Simulation summary

Calculations on tantalum titanium silicide (TaTiSi2) in Cmmm, no. 65 with MACE-MPA-0 (machine-learned potential) yield a formation energy per atom of -0.38 eV atom⁻¹.